First-principles data

DFT-PBE run on cubic RaPt (space group Pm-3m, #221) finished: formation energy = -0.53 eV/atom
DFT-r2SCAN run on tetragonal BaRhIrP2 (space group I-4m2, #119) finished: formation energy = -1.05 eV/atom
r2SCAN+rVV10 run on LiMgI3 (space group R3) finished: formation energy = -1.27 eV/atom
DFT-HSE06 run on orthorhombic In2AsSeBr (space group Pmn21, #31) finished: formation energy = -0.61 eV/atom